Simulation summary

With DFT-PBE, we obtain for a neutral S monovacancy (site 4 of 5) in a sheet of Hf3S5Te (relative to the pure elements, supercell of 27 atoms) a formation energy of 3.76 eV.
With DFT-PBEsol, we obtain for the (010) face of orthorhombic Ta3CN2 (Amm2) (4.5 Å thick) a DOS near E_F (about ±0.2 eV) of 0.956 states/eV per atom.
Calculations on an ultrathin sheet of monoclinic WNbS4 (C2/m) (1L nanosheet) with PBE+D3(BJ) yield a cleavage energy of 0.57 J m⁻².
With rev-vdW-DF2, we obtain for a neutral Te monovacancy (next to 3 Nb) in hexagonal WNbTe4 (P-6m2) (supercell size: 24 atoms) an average outward breathing displacement of the defect's nearest neighbours of 0.255 Å and a maximum host-atom displacement Δr_max of 0.434 Å.
With PET-OMAD-S (machine-learned potential), we obtain for the (10-10) surface of MgZnSe2 (P63mc) (10.8 Å film) an E_surf of 0.46 J m⁻².
Calculations on the (001) face of orthorhombic PdTh (Pnma) (11.6 Å thick) with DFT-PBEsol yield a workfunction of 3.14 eV.
Calculations on Sn on a lattice site in rhombohedral antimony (substitution level 1/32) with DFT (LDA) (remark: doubtful: it includes the strain energy of another functional's geometry) yield a substitution energy E_sub of -0.07 eV.
With PBEsol+D3(BJ), we obtain for an ultrathin sheet of trigonal copper(I) iodide (P3m1) (1L nanosheet) an electron affinity χ of 2.70 eV. Experiment gives CuI (F-43m) an electron affinity of 3 eV.
With DFT-HSE06, we obtain for CrGaO3 (R3c) a computed largest energy gap near the Fermi level of 4.396 eV, a computed highest occupied to lowest unoccupied eigenvalue gap of 4.396 eV and a largest local spin magnetic moment μ_spin of 2.900 μB.
With PBEsol+D3(BJ), we obtain for a neutral Sb monovacancy in trigonal Cd2Sb2Te5 (P-3m1) (relative to the pure elements, supercell of 36 atoms) (remark: doubtful: it includes the strain energy of another functional's geometry) a formation energy of 2.14 eV.
With DFT-PBE, we obtain for a sheet of In2S3 an ionisation energy of 6.87 eV.
Calculations on a neutral W monovacancy in trigonal ZrWS3Se (P3m1) (supercell size: 24 atoms) with DFT-PBE yield a DOS near E_F (about ±0.4 eV) of 0.463 states/eV per atom.
With DFT-PBE, we obtain for an ultrathin sheet of Pb3SnS2Se2 (remark: doubtful) an ionisation energy of 4.42 eV.
Calculations on a neutral Te monovacancy (next to 1 Mo and 2 Re) in orthorhombic ReMoS2Te2 (Imm2) (supercell size: 24 atoms) with DFT-PBE yield a DOS near E_F (about ±0.4 eV) of 0.395 states/eV per atom.
With DFT-PBE, we obtain for the (010) surface of Ga2Al2P3As (Cm) (5.9 Å film) an E_surf of 0.72 J m⁻².
Calculations on the (110) surface of Heusler MnNi2Sb (Fm-3m) (6.2 Å film) with DFT (LDA) yield an E_surf of 1.41 J m⁻².